[DFT-PBEsol] rhombohedral SnPbSc₂O₆ [R3, No. 146]: lowest zone-center optical phonon frequency (negative if imaginary) = 82.37 1/cm
[DFT-PBEsol] L12 NiFe₃, on the lattice of Fe3Ga: mean nearest-neighbour (NN) spacing = 2.545 Å, average distance from the Ni site to its 12 nearest neighbors = 2.545 Å
[DFT-PBEsol] Pt6GeSi2 [P-6], at 9 GPa: volume = 14.1 Å³/atom
[PET-OMat-S (machine-learned potential)] orthorhombic Pd₂CoMn [Pmmm, No. 47]: bulk modulus B0 = 130 GPa
[DFT-PBEsol] titanium nitride (remark: without LO-TO splitting): ω_max(Γ) = 534 1/cm
[MACE-MPA-0+D3(BJ) (machine-learned potential)] cubic ordered InSb₀.₇₅P₀.₂₅ [P4̄3m, No. 215]: empirical-model Hv = 2.627 GPa, isotropic aggregate VP = 3.606 km/s, polycrystalline transverse sound velocity = 1.779 km/s, Debye temperature from elastic wave velocities = 186.7 K
[LDA (VWN)] tetragonal Al₂AsN [P4/mmm, No. 123], -1.5% uniaxial strain along [100]: DOS within ~0.2 eV of EF = 0.161 states/eV per atom, avg. Fermi velocity vF = 4.006 10⁵ m/s
[DFT (LDA)] ordered FeSe₀.₇₅Te₀.₂₅, nanosheet (remark: doubtful): DOS within ~0.2 eV of EF = 0.744 states/eV per atom